Simulation summary

diamond (C), C–Sn complex (C_i–Sn_C) by DFT-HSE06 (remark: Sn_C–C_i(0) may not be converged) => E_bind for (Sn_C–C_i)^{0} formed from Sn_C^{0} + C_i^{0} (> 0 is attractive) 2.09 eV
LaOS (100) (Cmce, #64), a half-occupied layer of S termination above La by DFT-r2SCAN => surface energy per unit area 0.67 J/m^2
YbZn2As2 (P-3m1) by DFT-r2SCAN => Zn–As nearest-neighbor distance 2.51 Å, Yb–As nearest-neighbor distance 2.96 Å
MgMn2Se3 (Immm), (010) surface, ending in MgMn2Se3 over MgMn2Se3, from the bulk band edges by DFT-r2SCAN => ionization potential 4.77 eV
CdCON2H4Cl2 (P-1, #2), Si atom occupying a N lattice site (Si_N), chemical potentials from equilibrium with the compound's decomposition products, position 2i, (x, y, z) = (0.23, 0.84, 0.42) by r²SCAN+rVV10 with HSE06 band edges => E_form at the VBM (q = +1) 5.02 eV, E_form at the VBM (q = 0) 8.47 eV, E_form at the VBM (q = -1) 11.38 eV
PdAuBi2 (10-11) (P-3m1, #164), Pd termination above Bi by DFT-r2SCAN => E_vac − EF 4.38 eV
FeSbSe (P21/c, #14), N atom occupying a Se lattice site (N_Se) by r²SCAN with HSE06 band edges => ε(2+/3+) − Ev 0.28 eV, Ec − ε(2+/3+) 0.89 eV
PtHg4 (100) (Im-3m, #229), a half-occupied layer of Hg termination above Pt by DFT-r2SCAN => isotropic part of the surface stress tensor (positive for tension) -0.7 N/m